## CuAlSe₂ (copper aluminium diselenide) in Amm2, freestanding sheet, N = 3 layers
rev-vdW-DF2 results
average nearest-neighbor distance ⟨d_NN⟩: 2.502 angstrom
vertical height h between the lowest and highest atoms: 16.20 angstrom
mean interlayer spacing ⟨d⟩: 6.507 angstrom

## ordered CdSe₀.₅Te₀.₅ in R3m, (112̄0) surface, slab thickness = 4.5 Å
DFT-PBE results
average nearest-neighbor distance ⟨d_NN⟩: 2.655 angstrom
slab thickness d between the centres of the outermost atoms: 2.989 angstrom
shortest nearest-neighbor distance: 2.603 angstrom

## BiTeCl (bismuth telluride chloride) in P6₃mc, freestanding sheet, 1L
PBE+D3(BJ) results
average nearest-neighbor distance ⟨d_NN⟩: 2.971 angstrom
vertical height h between the lowest and highest atoms: 3.420 angstrom
cell parameter a: 4.239 angstrom

## RuVN in I4̄m2, (100) surface, slab thickness = 8.1 Å
DFT-PBE results
average nearest-neighbor distance ⟨d_NN⟩: 2.004 angstrom
slab thickness d between the centres of the outermost atoms: 6.348 angstrom
shortest nearest-neighbor distance: 1.896 angstrom

## NiPtSi₂ in Pmn2₁, (100) surface, slab thickness = 7.0 Å
DFT-PBEsol results
average nearest-neighbor distance ⟨d_NN⟩: 2.302 angstrom
slab thickness d between the centres of the outermost atoms: 5.223 angstrom
shortest nearest-neighbor distance: 2.227 angstrom

## TiAg₂BaS₄ in I222, (010) surface, slab thickness = 7.0 Å
DFT (r2SCAN) results
average nearest-neighbor distance ⟨d_NN⟩: 2.427 angstrom
slab thickness d between the centres of the outermost atoms: 6.495 angstrom
shortest nearest-neighbor distance: 2.255 angstrom

## InAs (indium(III) arsenide), thin (110)-oriented layer, ~9 Å thick, outermost As replaced by Sb
DFT-PBEsol results
average nearest-neighbor distance ⟨d_NN⟩: 2.647 angstrom
vertical height h between the lowest and highest atoms: 7.521 angstrom
substituent–host nearest-neighbor distance in the film: 2.757 angstrom

## SnMnCu₂ in Cmcm, (001) surface, slab thickness = 8.6 Å
DFT-PBEsol results
average nearest-neighbor distance ⟨d_NN⟩: 2.611 angstrom
slab thickness d between the centres of the outermost atoms: 6.779 angstrom
shortest nearest-neighbor distance: 2.564 angstrom

## Ni₄LuAs₂ in P4₂/mnm, (001) surface, slab thickness = 9.3 Å
DFT-PBEsol results
average nearest-neighbor distance ⟨d_NN⟩: 2.388 angstrom
slab thickness d between the centres of the outermost atoms: 7.741 angstrom
shortest nearest-neighbor distance: 2.271 angstrom

## CrF2 in P21/c, (010) surface, 6.9 Å film
DFT-PBEsol results
average nearest-neighbor distance ⟨d_NN⟩: 1.958 angstrom
slab thickness d between the centres of the outermost atoms: 6.331 angstrom
shortest nearest-neighbor distance: 1.941 angstrom

## TaWO4 in Cmmm, (100) surface, 10.5 Å film
DFT-PBEsol results
average nearest-neighbor distance ⟨d_NN⟩: 1.969 angstrom
slab thickness d between the centres of the outermost atoms: 9.813 angstrom
shortest nearest-neighbor distance: 1.872 angstrom

## AlGaN2 in R-3m, (10-10) surface, 4.3 Å film
DFT-PBE results
average nearest-neighbor distance ⟨d_NN⟩: 1.842 angstrom
slab thickness d between the centres of the outermost atoms: 4.855 angstrom
shortest nearest-neighbor distance: 1.753 angstrom

## AlGaInAs₃ in Imm2, (010) surface, slab thickness = 10.3 Å
DFT (r2SCAN) results
average nearest-neighbor distance ⟨d_NN⟩: 2.479 angstrom
slab thickness d between the centres of the outermost atoms: 8.865 angstrom
shortest nearest-neighbor distance: 2.412 angstrom

## Sn₅MgO₆ in Cm, freestanding sheet, N = 2 layers
PBE+D3(BJ) results
average nearest-neighbor distance ⟨d_NN⟩: 2.131 angstrom
vertical height h between the lowest and highest atoms: 7.097 angstrom
mean interlayer spacing ⟨d⟩: 4.704 angstrom

## HfVO4 in P-421m, (100) surface, 9.3 Å film
DFT-PBEsol results
average nearest-neighbor distance ⟨d_NN⟩: 1.879 angstrom
slab thickness d between the centres of the outermost atoms: 9.028 angstrom
shortest nearest-neighbor distance: 1.739 angstrom

## CrMnTe2 in P-3m1, (11-20) surface, 8.4 Å film
DFT-PBE results
average nearest-neighbor distance ⟨d_NN⟩: 2.740 angstrom
slab thickness d between the centres of the outermost atoms: 6.591 angstrom
shortest nearest-neighbor distance: 2.712 angstrom

## MgZnO2 in Pmc21, (010) surface, 11.2 Å film
DFT-PBEsol results
average nearest-neighbor distance ⟨d_NN⟩: 1.931 angstrom
slab thickness d between the centres of the outermost atoms: 9.339 angstrom
shortest nearest-neighbor distance: 1.888 angstrom

## ordered TiNCl₀.₇₅Br₀.₂₅ in Fmm2, freestanding sheet, N = 2 layers
r2SCAN+D3(BJ) results
average nearest-neighbor distance ⟨d_NN⟩: 2.156 angstrom
vertical height h between the lowest and highest atoms: 13.33 angstrom
mean interlayer spacing ⟨d⟩: 7.962 angstrom

## Ga₃SbS₄ in I4/mmm, (100) surface, slab thickness = 8.2 Å
DFT-PBE results
average nearest-neighbor distance ⟨d_NN⟩: 2.552 angstrom
slab thickness d between the centres of the outermost atoms: 5.475 angstrom
shortest nearest-neighbor distance: 2.387 angstrom

## AlSb (aluminium antimonide), (110) surface, slab thickness = 10.9 Å
DFT (r2SCAN) results
average nearest-neighbor distance ⟨d_NN⟩: 2.661 angstrom
slab thickness d between the centres of the outermost atoms: 9.246 angstrom
shortest nearest-neighbor distance: 2.639 angstrom

## ordered W₀.₅Mo₀.₅GeSi in C2/m, (100) surface, slab thickness = 12.1 Å
DFT-PBE results
average nearest-neighbor distance ⟨d_NN⟩: 2.617 angstrom
slab thickness d between the centres of the outermost atoms: 10.99 angstrom
shortest nearest-neighbor distance: 2.532 angstrom

## In2Sb6Se6Te5S, sheet
DFT-PBEsol results
average nearest-neighbor distance ⟨d_NN⟩: 2.805 angstrom
vertical height h between the lowest and highest atoms: 7.311 angstrom
cell parameter a: 8.159 angstrom
lattice parameter b: 14.12 angstrom
average bond length from Te to its 3 closest atoms: 3.055 angstrom
average bond length from S to its 3 closest atoms: 2.649 angstrom

## ordered WGe₀.₅Si₁.₅ in Amm2, (010) surface, slab thickness = 9.1 Å
DFT-PBEsol results
average nearest-neighbor distance ⟨d_NN⟩: 2.531 angstrom
slab thickness d between the centres of the outermost atoms: 7.357 angstrom
shortest nearest-neighbor distance: 2.492 angstrom

## ordered In₀.₅Ga₀.₂₅Al₀.₂₅Sb in P3m1, (112̄0) surface, slab thickness = 6.7 Å
DFT-PBEsol results
average nearest-neighbor distance ⟨d_NN⟩: 2.706 angstrom
slab thickness d between the centres of the outermost atoms: 5.170 angstrom
shortest nearest-neighbor distance: 2.619 angstrom

## PtNi in R3̄m, (101̄0) surface, slab thickness = 4.7 Å
DFT-PBE results
average nearest-neighbor distance ⟨d_NN⟩: 2.501 angstrom
slab thickness d between the centres of the outermost atoms: 4.258 angstrom
shortest nearest-neighbor distance: 2.447 angstrom

## ZnCuSe₂ in R3m, (112̄0) surface, slab thickness = 7.8 Å
DFT-PBEsol results
average nearest-neighbor distance ⟨d_NN⟩: 2.332 angstrom
slab thickness d between the centres of the outermost atoms: 6.524 angstrom
shortest nearest-neighbor distance: 2.305 angstrom

## Ge2SeTe in Pmc21, sheet, 1 layer
r2SCAN+rVV10 results
average nearest-neighbor distance ⟨d_NN⟩: 2.590 angstrom
vertical height h between the lowest and highest atoms: 2.708 angstrom
cell parameter a: 4.024 angstrom
lattice parameter b: 4.444 angstrom

## SnHf₃Se₈ in P3̄m1, freestanding sheet, N = 2 layers
PBE+D3(BJ) results
average nearest-neighbor distance ⟨d_NN⟩: 2.681 angstrom
vertical height h between the lowest and highest atoms: 9.346 angstrom
mean interlayer spacing ⟨d⟩: 6.144 angstrom

## GaFe in Pm3̄m, (110) surface, slab thickness = 6.1 Å
DFT (r2SCAN) results
average nearest-neighbor distance ⟨d_NN⟩: 2.538 angstrom
slab thickness d between the centres of the outermost atoms: 4.850 angstrom
shortest nearest-neighbor distance: 2.512 angstrom

## CrVCl₆ in R3, freestanding sheet, 1L
rev-vdW-DF2 results
average nearest-neighbor distance ⟨d_NN⟩: 2.348 angstrom
vertical height h between the lowest and highest atoms: 2.691 angstrom
cell parameter a: 6.003 angstrom

## ordered In₀.₄Ga₀.₄Al₀.₂P in R3m, (112̄0) surface, slab thickness = 6.0 Å
DFT (r2SCAN) results
average nearest-neighbor distance ⟨d_NN⟩: 2.391 angstrom
slab thickness d between the centres of the outermost atoms: 4.693 angstrom
shortest nearest-neighbor distance: 2.312 angstrom

## β-nickel diarsenide, (010) surface, slab thickness = 11.5 Å
DFT-PBEsol results
average nearest-neighbor distance ⟨d_NN⟩: 2.313 angstrom
slab thickness d between the centres of the outermost atoms: 10.18 angstrom
shortest nearest-neighbor distance: 2.279 angstrom